| Formula | Space group | System | Functional | Remark | Principal ¹⁴N hyperfine value (smallest in size) [MHz] | Principal ¹⁴N hyperfine value (middle in size) [MHz] | Principal ¹⁴N hyperfine value (largest in size) [MHz] | Core-polarization part of the isotropic ¹⁴N hyperfine coupling [MHz] |
|---|---|---|---|---|---|---|---|---|
| wurtzite AlN | P63mc | Ge on Al's site next to Ge on Al's site, charge -1, spin 1/2, about Cs symmetry, nucleus: N with 3 Al at 1.86 to 1.89 Å and 1 Ge at 2.03 Å, 4.34 Å from the atom with the most spin, mean of 2 alike | HSE06 | this charge is never the stable one | 17.0 | 17.1 | 22.6 | -1.47 |